1T-PtSe₂ / r²SCAN+rVV10 (remark: without LO-TO splitting) / highest Γ-point phonon frequency 227 cm^-1
beta-BeI₂ / r²SCAN+rVV10 (remark: without LO-TO splitting) / highest Γ-point phonon frequency 498 cm^-1
eta-carbide-type OPd₂Zr₄ / r2SCAN (remark: has imaginary modes; without LO-TO splitting) / highest Γ-point phonon frequency 372 cm^-1
Cs3Re3S4I4 in Fm-3m / r²SCAN+rVV10 (remark: without LO-TO splitting) / highest Γ-point phonon frequency 422 cm^-1
monoclinic AgC₂LaO₆ in C2/c / r2SCAN (remark: without LO-TO splitting) / highest Γ-point phonon frequency 1521 cm^-1
KBiP2S6 in P21 / r2SCAN (remark: without LO-TO splitting) / highest Γ-point phonon frequency 664 cm^-1
VTe2 in C2/m / r²SCAN+rVV10 (remark: without LO-TO splitting) / highest Γ-point phonon frequency 264 cm^-1
rhombohedral HgSSeZn in R3m / r²SCAN+rVV10 (remark: without LO-TO splitting) / highest Γ-point phonon frequency 301 cm^-1
monoclinic Al₂As₄Ba₂Sr in C2/m / r²SCAN+rVV10 (remark: without LO-TO splitting) / highest Γ-point phonon frequency 376 cm^-1
brownmillerite GaMnO₅Sr₂ / r²SCAN+U (remark: without LO-TO splitting) / highest Γ-point phonon frequency 750 cm^-1
trigonal Be₂MgN₂ in P3̄m1 / r2SCAN (remark: without LO-TO splitting) / highest Γ-point phonon frequency 813 cm^-1
Ba2CoO4 in Pnma / r²SCAN+U (remark: without LO-TO splitting) / highest Γ-point phonon frequency 723 cm^-1